Computed values

Compound  Symmetry  System  Method  Mean hole mass in HSE06 [mₑ]
Cd₂SeS  #33  carriers: holes  HSE06 with spin-orbit coupling where it matters, averaged at 300 K, over all directions  1.02
NaInS2  R-3m  carriers: holes  HSE06 with spin-orbit coupling where it matters, averaged at 300 K  0.91
Ag₄Hg₃Sn₂Se₉  #1  -  HSE06 with spin-orbit coupling where it matters, averaged at 300 K, over all directions  0.87
ZnBeS₂  #160  carriers: holes  HSE06 with spin-orbit coupling where it matters, averaged at 300 K, over all directions  0.79
SrZn₂N₂  #164  -  HSE06 with spin-orbit coupling where it matters, averaged at 300 K, over all directions  0.75
Ag₂CdGeS₄  #31  -  HSE06 with spin-orbit coupling where it matters, averaged at 300 K, over all directions  0.89
o-Zr₃N₄  -  -  HSE06 with spin-orbit coupling where it matters, averaged at 300 K, over all directions  0.80
sulvanite-type Cu₃VTe₄  -  -  HSE06 with spin-orbit coupling where it matters, averaged at 300 K, over all directions  0.47
Ag₂Al₂Te₃Se  #5  -  HSE06 with spin-orbit coupling where it matters, averaged at 300 K, over all directions  0.52
Ag2GeS3  Cmc21  -  HSE06 with spin-orbit coupling where it matters, averaged at 300 K, over all directions  1.18
AgAl₃As₂Te₂  #115  -  HSE06 with spin-orbit coupling where it matters, averaged at 300 K, over all directions  0.65
Be₂GeSiP₄  #82  -  HSE06 with spin-orbit coupling where it matters, averaged at 300 K, over all directions  0.45